r²SCAN+rVV10 (on a learned potential's structures, which DFT didn't relax again where its forces were small, with any size correction from that potential's own relaxations) predicts that lanthanum neodymium silver chloride (LaNd3Ag4Cl16) [P-4] has a Cl vacancy migration barrier along the lowest-energy path of 0.31 eV.